Computed values

* reaction of the F⁻ anion with SiF3–OSi(OH)3 (model compound for SiO2) that cleaves the Si–O linkage in water, 1 additional explicit water molecule(s), etchant 1 mol/L, associative pathway: ωB97M-V/SMD//B3LYP-D4 (remark: this method missed its lab check; with so few waters the separated reactants lie too high, so the etchant seems too reactive) electronic energy ΔE of the prereaction complex referenced to the free reactants -73.0 kJ/mol, electronic energy change from the separated reactants to the first transition state (forming the Si-F bond) -75.5 kJ/mol, electronic energy of adduct IM1 with respect to the separated reactants -132.1 kJ/mol, E_elec of the Si–O bond-forming transition state TS2 relative to the sum of the isolated reactant energies -114.0 kJ/mol, electronic energy of the second intermediate (adduct) relative to the isolated reactants -131.5 kJ/mol, E_el(TS3, Si–O breaking and H transfer) − E_el(separated reactants) -60.8 kJ/mol
* HF2⁻ attack on Si(SiH3)3–Cl (molecular model of silicon after a halogen etch) in water with rupture of the Si–Cl bond, associative attack at 1 molar etchant, with 2 more water molecules included explicitly: ωB97M-V/SMD//B3LYP-D4 (remark: this method missed its lab check) electronic energy ΔE of the prereaction complex referenced to the free reactants -38.9 kJ/mol, electronic energy change from the separated reactants to the first transition state (forming the Si-F bond) -40.0 kJ/mol, electronic energy of the intermediate adduct with respect to the isolated reactants -72.8 kJ/mol, ΔE_elec of the product complex vs. separated reactants -83.7 kJ/mol
* the aqueous cleavage of the Al-O bond of AlF2(H2O)-OAl(OH)2(H2O) (a cluster model of Al2O3) by HCl, 3 further explicit waters, etchant at 1 mol/L, its parts already together, a path on which the metal first binds the new group: ωB97M-V/SMD//B3LYP-D4 (remark: this method missed its lab check; includes the metal's uptake of water; the metal may hold too few waters; forms with a further bridge, which can be much lower, were left out) electronic energy ΔE of the prereaction complex referenced to the free reactants -140.0 kJ/mol, electronic energy change from the separated reactants to the first transition state (forming the Al-Cl bond) -109.7 kJ/mol, INT electronic energy vs. separated reactants (non-water ligand added to metal, target bond unbroken) -124.5 kJ/mol, ΔE_elec of the product complex vs. separated reactants -92.7 kJ/mol
* the aqueous cleavage of the Si-Si bond of Si(OH)3-SiH2PH2 (a cluster model of phosphorus-doped silicon) by F⁻, 3 further explicit waters, etchant at 1 mol/L, associative path: ωB97M-V/SMD//B3LYP-D4 (remark: this method missed its lab check) electronic energy ΔE of the prereaction complex referenced to the free reactants -61.2 kJ/mol, electronic energy change from the separated reactants to the first transition state (forming the Si-F bond) -43.3 kJ/mol, electronic energy of the intermediate adduct with respect to the isolated reactants -51.9 kJ/mol, relative electronic energy of TS2 (Si-Si breaking and H transfer) vs. separated reactants -20.1 kJ/mol, ΔE_elec of the product complex vs. separated reactants -148.0 kJ/mol
* the aqueous cleavage of the Si-N bond of SiF3-NHBH2 (a cluster model of SiBN) by water, 3 further explicit waters, in pure water, associative path: ωB97M-V/SMD//B3LYP-D4 (remark: this method missed its lab check) electronic energy ΔE of the prereaction complex referenced to the free reactants -21.2 kJ/mol, electronic energy of adduct IM1 with respect to the separated reactants -42.9 kJ/mol, ΔE(TS2, 3 H transfers) relative to separated reactants 10.4 kJ/mol, electronic energy of the second intermediate (adduct) relative to the isolated reactants -31.3 kJ/mol, electronic energy of the third saddle point (Si-N breaking) relative to the separated-reactant limit -31.4 kJ/mol, ΔE_elec of the product complex vs. separated reactants -68.9 kJ/mol
* the aqueous cleavage of the Ge-O bond of Ge(GeH3)(OH)2-OGeH3 (a cluster model of germanium's native oxide) by HF2⁻, 3 further explicit waters, etchant at 1 mol/L, associative path: ωB97M-V/SMD//B3LYP-D4 (remark: this method missed its lab check) electronic energy ΔE of the prereaction complex referenced to the free reactants -58.3 kJ/mol, electronic energy change from the separated reactants to the first transition state (forming the Ge-F bond) -24.1 kJ/mol, electronic energy of the intermediate adduct with respect to the isolated reactants -40.2 kJ/mol, relative electronic energy of transition state 2 (Ge-O scission and H transfer, separated reactants as zero) -27.6 kJ/mol, ΔE_elec of the product complex vs. separated reactants -54.8 kJ/mol
* aqueous-phase scission of the molybdenum–oxygen bond in MoO2(OH)-OMoO2OH (a molecular model for MoO3) by HF, 3 added explicit waters, c(etchant) = 1 mol/L, via initial addition of the new group to the metal: ωB97M-V/SMD//B3LYP-D4 (remark: this method missed its lab check; includes the metal's uptake of water; the metal may hold too few waters; forms with a further bridge, which can be much lower, were left out) electronic energy ΔE of the prereaction complex referenced to the free reactants -63.6 kJ/mol, electronic energy of the first transition state (Mo–F bond formation with hydrogen transfer) with respect to the isolated reactants -46.3 kJ/mol, relative electronic energy of transition state 2 (Mo-O scission and H transfer, separated reactants as zero) -51.3 kJ/mol, ΔE_elec of the product complex vs. separated reactants -72.3 kJ/mol
* the aqueous oxidation of the Si-Si bond of SiH(OSiH3)(SiH3)-SiH3 (a cluster model of silicon's native oxide) by ClO⁻, 3 further explicit waters, etchant at 1 mol/L, one-step oxidation: ωB97M-V/SMD//B3LYP-D4 (remark: this method missed its lab check) electronic energy ΔE of the prereaction complex referenced to the free reactants -29.4 kJ/mol, electronic energy of the transition state relative to the separated reactants (2 Si-O bonds form, Si-Si breaks and O-Cl breaks) -29.4 kJ/mol, ΔE_elec of the product complex vs. separated reactants -552.2 kJ/mol
* aqueous cleavage of the Si-O bond of SiH2(SiH3)-OH (a cluster model of silicon) by water (helped by H3PO4), associative attack at 1 molar etchant, with 3 more water molecules included explicitly: ωB97M-V/SMD//B3LYP-D4 (remark: this method missed its lab check) electronic energy ΔE of the prereaction complex referenced to the free reactants -31.5 kJ/mol, electronic energy of the first transition state (Si–O bond formation with hydrogen transfer) with respect to the isolated reactants 0.9 kJ/mol, electronic energy of the intermediate adduct with respect to the isolated reactants -0.6 kJ/mol, relative electronic energy of transition state 2 (Si-O scission and H transfer, separated reactants as zero) 11.6 kJ/mol, ΔE_elec of the product complex vs. separated reactants -34.9 kJ/mol